Calculated properties

| compound | space group | functional | net spin moment [μB/atom] |
|---|---|---|---|
| Bi2RuAlO6 | R-3, no. 148 | TPSS | 0.10 |